r²SCAN predicts that NdFeNi3B (P6/mmm) has a ρ of 8.24 g/cm³, a decomposition energy (negative if stable) of 63 meV per atom and a DOS(EF) of 0.56 per eV per atom.
GGA-PBE gives TiFeH6 (P63mc) a ρ of 3.49 g/cm³, a decomposition energy (negative if stable) of 57 meV per atom and a cohesive energy (E_coh) of 3.10 eV atom⁻¹.
r²SCAN predicts that CaAgI3 (P-3m1) has a ρ of 4.47 g/cm³, a decomposition energy (negative if stable) of 0 meV per atom and a cohesive energy (E_coh) of 2.99 eV atom⁻¹.
r²SCAN gives Li2CuN (P6/mmm) a ρ of 3.54 g/cm³, a cohesive energy (E_coh) of 3.29 eV atom⁻¹ and a DOS(EF) of 0.044 per eV per atom.